Simulation summary

| crystal | symmetry | system | method | remark | result |
|---|---|---|---|---|---|
| reaction [Ru(H₂O)₆]³⁺ + C₅H₁₀NO₂S⁻ ⇌ [Ru(C₅H₁₀NO₂S)(H₂O)₃]²⁺ + 3 H₂O in aqueous solution | - | ligand, in any protonation state: L-methioninate | r2SCAN-D4/SMD//B3LYP-D4 with no outer waters | the same calculation in ωB97M-V/SMD missed its lab check; the method's mean absolute error on like measurements is 8.8 log units | log₁₀ K_bind (25 °C) 41.9 |
| dissociative (e,2e) reaction of gas-phase CrOCl leading to neutral CrCl and the O⁺ ion | - | - | r2SCAN-D4//ωB97X-D3(BJ) | not checked against measurements | thermochemical onset at 0 K 18.92 eV |
| Cu substituting for Ni at the coincidence interface of NiAl(110) with O-terminated α-quartz SiO2(0001) | - | one solute atom per 1.74 nm², matched at 15:8 surface cells, rotated by 30°, SiO2 strained by 2.9% and 0.8% | DFT-PBEsol | not checked against measurements; an idealized interface, with no sites tried inside the SiO2; the partner has distorted | segregation energy at the most stable site, relative to a substitutional site in bulk NiAl (negative = favorable segregation) -0.87 eV |
| gaseous Te(tBu)F | - | name: (tert-butyl)fluorotellurium | r2SCAN-D4//ωB97X-D3(BJ) | not checked against measurements | vertical IP 8.00 eV; AIE 7.92 eV; electron affinity (vertical) 0.35 eV; EA_ad 1.14 eV; anion vertical detachment energy 1.98 eV |
| lone Mo adatom on two epitaxial Ru monolayers strained to the in-plane lattice of the underlying Cu(111) | - | - | r2SCAN+rVV10 | this method missed its lab check on metal adatoms; the adatom is partly embedded, or the surface buckles under it; probably depends on the cell's size; the slab's magnetism may be an artefact; the added element's arrangement is assumed | adsorption energy relative to the free atom (negative = bound) -7.030 eV |
| W(110) with 0.9 O/nm² on the terrace | - | etch step *WO2 + *O → WO3(g) (the W is an adatom, and takes O from the terrace), in-plane supercell area: 1.13 nm2 | transition-state theory on RPBE//r2SCAN+rVV10 | not checked against measurements; a higher saddle may lie on the way; the products lie above the transition state | log10(k [s⁻¹]) of the activated step at 25 °C -7.5; log10(k [s⁻¹]) of the activated step at 250 °C 1.4; log10(k [s⁻¹]) of the activated step at 600 °C 6.2 |
| aqueous cleavage of the Si-C bond of Si(OH)3-C≡CH (a cluster model of a low-k film, as made or after a plasma) by water | - | in pure water, 3 extra waters treated explicitly, associative pathway other than the most favorable one found | r2SCAN-D4/SMD//B3LYP-D4 | this method missed its lab check | ΔG‡ at 25 °C (maximum rise in G from the reactants or any prior minimum) 99.8 kJ mol⁻¹ |
| OH-terminated amorphous InGaZnO₄ (6.9 OH nm⁻²) | - | surface Zn atom (bonded to 4 O; 2.6 Å below the adsorbate-free surface's top heavy atom) beside intact adsorbed ZrCl4, surface coverage 0.86 nm⁻² | r2SCAN ΔSCF on r2SCAN+rVV10 geometries | its lab check passed, but had no case like this; one small patch, and a learned potential made the glass; the surface is metastable, as it has a lower form; a bond of the surface opens | binding energy offset of the zinc 2p3/2 photoemission peak from the substrate's own peak -0.14 eV; initial-state Zn 2p3/2 chemical shift referenced to the substrate signal -0.12 eV; final-state (screening) contribution to the Zn 2p3/2 binding energy shift from the substrate line -0.02 eV |
| a free-standing (001) film of 6 cation layers cut from polar orthorhombic (Pca21) HfO2 | - | polar axis c, 1×2 cell, with 2 × (OH⁻ added on the positive face and H⁺ added on the negative face), doped with 1 Mg for Hf and 1 O vacancy per 52 Å² cell, dopants in the outermost cation layer at the polarization's negative face | r2SCAN+rVV10 | not checked against measurements; sensitive to the arrangement of H; the k-mesh can miss a band edge | IE (positive polar face) 6.66 eV; ionisation potential at the negatively polarised face 5.69 eV; electron affinity χ of the positively poled surface 2.48 eV; depth of the conduction band minimum below the vacuum level of the negative polar face 1.51 eV; theoretical energy gap (counting any surface states) 4.18 eV |
| the reaction CNH* → CN* + H* on Si-terminated TiSi(210) (axes b < c < a) | - | - | rev-vdW-DF2 | not checked against measurements | ΔE_rxn (species adsorbed separately) -0.05 eV |
| NiSi | #62 | B interstitial, most stable position, B coordination: 4 Si + 6 Ni, B precursor: B₂H₆, by-product: H₂ | DFT-r2SCAN | not checked against measurements | E_sol (no ZPE) 2.27 eV; E_sol (with ZPE) 1.91 eV |
| hydroxylated monoclinic ZrO₂(-111) facet bearing 4.5 bridging OH groups per square nanometer | - | reaction C4H12NOSi* + H* → C4H13NOSi at a full inhibitor layer of bis(dimethylamino)dimethylsilane (bound by SiMe2(NMe2)2 + H* → SiC4H12N* + C2H7N; 2.3 per nm²), 1.33 nm² periodic slab model | optB88-vdW//r2SCAN+rVV10 | r2SCAN+rVV10 missed its lab check on layers' densities and losses | reaction barrier 0.67 eV; reaction energy excluding product desorption 0.66 eV; reaction energy including product desorption 2.50 eV; by-product desorption energy 1.83 eV |
| orthorhombic Sb₂Se₃ | - | substitutional C impurity at the Sb site, Wyckoff position 4c, coordinated by 5 Se at an average distance of 2.84 Å, most favourable growth conditions, Δμ_C = 0 eV and Δμ_Sb = -0.71 eV relative to the elemental phases | r2SCAN+rVV10 with HSE06 band edges | not checked against measurements | formation energy at the VBM for charge state +1 2.26 eV; formation energy at the VBM for charge state 0 3.22 eV; formation energy at the VBM for charge state -1 4.49 eV; formation energy ΔEf with the Fermi level at the center of the bandgap 2.97 eV |
| gaseous B(NMe2)2 | - | name: bis(dimethylamido)boron | B2GP-PLYP-D3(BJ)//ωB97X-D3(BJ) | not checked against measurements; the ion is at best metastable | EA_ad -0.17 eV; anion vertical detachment energy 0.14 eV |
| Ni3Ti-type TiPt₃ | - | cell and coordinates from the r²SCAN meta-GGA | DFT-PBEsol | - | ballistic-limit conductance per cross-sectional area, current crossing the (0001) plane 0.126 ×10¹⁵ S/m²; ballistic-limit conductance per cross-sectional area, current crossing the (10-10) plane 0.0982 ×10¹⁵ S/m²; ballistic-limit conductance per cross-sectional area, current crossing the (11-20) plane 0.0984 ×10¹⁵ S/m²; ballistic-limit conductance per cross-sectional area, current crossing the (10-11) plane 0.111 ×10¹⁵ S/m² |
| initially bare (100) surface of TiN after replacing 11.2 N per nm² with 2 O each | - | removal of one surface atom as TiO2(g), in-plane supercell area: 0.71 nm2 | r2SCAN+rVV10 | not checked against measurements; a rebuilt layer, which a real surface needn't reach; an upper bound | removal energy at the easiest site found, with any ligands taken from the surface 8.53 eV |
| sapphire (Al₂O₃) | - | substitutional Ir impurity at the Al site, spin magnetic moments of 3 and 2 μB in charge states +3 and +2, respectively | DFT-r2SCAN | one charge would lose its carrier to a band; from an extrapolated curve; such values missed their lab check | E(q = +3, Req of q = +2) − E(q = +3, Req of q = +3) 0.76 eV; mean number of phonons emitted (Huang–Rhys factor) on relaxing in charge state +3 from the charge +2 geometry 9.4 |
| wurtzite GaN with In on 8.33% of the cation sites | - | (0001) film at +2% biaxial strain, one quasi-random Ga44In4N48 cell | DFT-PBEsol | the same calculation in r2SCAN+rVV10 missed its lab check | optical dielectric constant normal to the c-axis 6.29; ion-clamped dielectric constant parallel to c 6.34 |
| SiCl2 adsorbed on Ni(111) | - | - | RPBE//rev-vdW-DF2 | the same calculation in rev-vdW-DF2 missed its lab check | adsorption energy, with more negative values meaning stronger binding -2.00 eV; formation energy referenced to gas-phase HCl, SiH₄ and H₂ -2.08 eV |
| methylated amorphous SiO₂ as a model for SiOCH, with 2.8 Si–CH₃ nm⁻² and 1.4 OH nm⁻² | - | reaction O-[C3H9Si]* + RuCpEt(CO)2 → O-Ru(C5H5)(CO)2* + [C3H9Si]Et (RuCpEt(CO)2 = dicarbonyl(cyclopentadienyl)(ethyl)ruthenium) at a full inhibitor layer of (dimethylamino)trimethylsilane (bound by SiMe3(NMe2) + H* → SiC3H9* + C2H7N; 0.7 per nm²), 1.45 nm² periodic slab model | HSE06-D3(BJ)//r2SCAN+rVV10 | not checked against measurements; a spectator ligand has slipped on or left its metal; one patch of a glass that a learned potential made; the slab may have a lower form | energy of the adsorbed products relative to the separated reactants 1.71 eV; reaction energy between isolated reactants and isolated products 2.53 eV |
| amorphous SiOCN with 11% H (modelled as Si40O40N18C10H14) | - | reaction Si-N + HCl → Si-Cl + H-N of one molecule with one Si-N bond, lowest found in a search over such bonds | r2SCAN on r2SCAN+rVV10 geometries | the same calculation in r2SCAN+rVV10 missed its lab check on reaction energies; the glass is a bond-switching model | net reaction energy E_rxn (reference: molecule in vacuum and empty glass matrix, negative values favorable) -0.85 eV |
| Ag | #225 | F interstitial, at 1 bar F₂, assuming no compound formation | DFT-r2SCAN | not checked against measurements; beyond the dilute limit, so only a formal value | log₁₀ solubility of F (F/host atomic ratio) at 100 °C 12.7; log₁₀ solubility of F (F/host atomic ratio) at 400 °C 5.2; log₁₀ solubility of F (F/host atomic ratio) at 800 °C 1.8 |
| HfO₂ (polar orthorhombic Pca2₁) doped with Be on 3.12% of the cation sublattice and charge-balanced by vacancies on 1.56% of O sites | - | film orientation (001), 0% biaxial strain, Hf₃₁BeO₆₃ simulation cell, one quasi-random structure | DFT (LDA) | not checked against measurements | mean static dielectric constant at fixed strain 21.2; out-of-plane static relative permittivity of the film, strain-clamped 21.8; mean electronic dielectric constant 5.07; εa at fixed strain (static, long axis) 18.8; b-axis static k value at fixed strain 23.2; polar-axis (c) static dielectric constant, strain-clamped 21.8 |
| the gas-phase ligand exchange TiCl4 + Al(N(CH3)2)3 → Ti(N(CH3)2)Cl3 + Al(N(CH3)2)2Cl | - | - | ωB97X-D3(BJ) | - | reacting Ti-Cl bond length in reactant 1 2.16 angstrom; first-reactant Mayer bond order for the Ti–Cl bond that undergoes reaction 1.20; Ti partial charge in the first reactant (Hirshfeld scheme) 0.42 e; reacting Al-N bond distance in reactant 2 1.78 angstrom; Mayer bond order (MBO) of the reactive Al–N bond in the second reactant 1.11; Hirshfeld charge on Al in the second reactant 0.58 e |
| bare Mo(110) versus amorphous Si3N4 with 4.3 NH2 and 4.3 NH per nm² | - | initial uptake of bis(tert-butylimido)bis(dimethylamido)molybdenum after the inhibitor bis(dimethylamino)dimethylsilane (100 Pa; a layer with a one-molecule gap in each cell wherever it stays), precursor at 10 Pa | transition-state theory on r2SCAN+rVV10 (no better than guessing on published processes) | this method missed its lab check on sticking probabilities; first steps on ideal surfaces, not a film's selectivity; one patch of a glass that a learned potential made; the slab has a lower form; this approach missed its lab check on selectivity; uptake on Mo(110) is rough | log10 of the Mo(110)/Si₃N₄ uptake rate ratio at 150 °C 4.6 |
| amorphous Ga2O3 | - | O atom (bonded to 3 Ga; 2.61 Å from the defect) at interstitial H (charge +1; as a hydroxyl; nearest metals Ga at 2.4 Å, Ga at 2.4 Å, Ga at 2.7 Å, Ga at 2.7 Å and Ga at 2.7 Å) | LAK on r2SCAN geometries | such values missed their lab check; a learned potential made the glass | oxygen-17 quadrupolar coupling C_Q 5.20 MHz |
| Br loss from MoOBr₂* to give MoOBr* and Br* on the Si-terminated (10-11) facet of hexagonal-phase MoSi₂ | - | - | r2SCAN+rVV10//rev-vdW-DF2 | this method puts whole depositions too far uphill; the surface itself rearranges | ΔE_rxn (species adsorbed separately) -0.13 eV |
| antipolar orthorhombic (Pbca) HfO₂ co-doped with 12.5 cat.% Sc and 12.5 cat.% Nb | - | no applied stress, one SQS realization with cell contents Hf₂₄Sc₄Nb₄O₆₄ | r2SCAN+rVV10 | - | effective CN of O 3.4; average length of bonds to O 2.118 angstrom |
| Sc-doped wurtzite GaN with Sc on 12.5% of cation sites | - | no applied stress, one SQS realization with cell contents Ga₄₂Sc₆N₄₈ | DFT-PBEsol | not checked against measurements | longitudinal sound velocity v33^D 7.53 km s⁻¹ |
| gas-phase reaction ZnMe(NEt2) → ZnMe(NHEt) + C2H4 | - | - | ωB97M-V//PBE0-D3(BJ) | not checked against measurements | enthalpy of activation at 298 K (one step) 267.5 kJ mol⁻¹; GTS − G_reactants at 298 K and 1 bar, single step 265 kJ mol⁻¹; GTS − G_reactants at 500 K and 1 bar, single step 263 kJ mol⁻¹; GTS − G_reactants at 700 K and 1 bar, single step 262 kJ mol⁻¹ |
| aqueous cleavage of the Si-O bond of Si(C2H5)(OH)2-OSiH3 (a cluster model of a low-k film or a silane's monolayer) by water (helped by H3PO4) | - | with 3 extra explicit water molecules and 1 M etchant, via an associative route other than the lowest route identified | LC-ωPBE-D3(BJ)/SMD//B3LYP-D4 | this method missed its lab check | ΔG‡ at 25 °C (maximum rise in G from the reactants or any prior minimum) 99.3 kJ mol⁻¹ |
| alpha-Ti | - | substitutional Cu atom | DFT-r2SCAN | the same calculation in PBEsol missed its lab check | defect relaxation volume -6.5 Å^3; dE_f/dε for biaxial strain in the (001) plane, tension positive 64 meV/%; strain coefficient of the formation energy for uniaxial stress along [100], tension positive 20 meV/% |